Calculated properties

sapphire (aluminum(III) oxide), C-F pair (C_Al–F_O), charge +1, spin 1/2, about C1 symmetry, nucleus: O with 1 C at 1.39 Å and 3 Al at 1.97 to 2.19 Å, 1.39 Å from the atom with the most spin by hybrid DFT (HSE06) => net p spin on the atom (in its PAW sphere) 0.042 electrons